Computed values

## GaN(10-10) with F on all top-layer Ga sites and H on all top-layer N sites, one atom per site, recoil ejection of GaF from the surface, kick along the outward normal to the group GaF as a whole, which has 3 Ga-N bonds to the surface and whose Ga lies 1.60 Å below the highest atom, 0.99 nm² cell at 0 K, one trajectory after a recoil of 11.17 eV
r²SCAN molecular dynamics results
perpendicular kinetic energy E⊥ of GaF at 11.8 fs: 9.72 eV
perpendicular kinetic energy E⊥ of GaF at 22.3 fs: 7.48 eV
perpendicular kinetic energy E⊥ of GaF at 35.8 fs: 4.87 eV
perpendicular kinetic energy E⊥ of GaF at 53.8 fs: 2.66 eV
perpendicular kinetic energy E⊥ of GaF at 77.8 fs: 1.34 eV
perpendicular kinetic energy E⊥ of GaF at 115.3 fs: 0.63 eV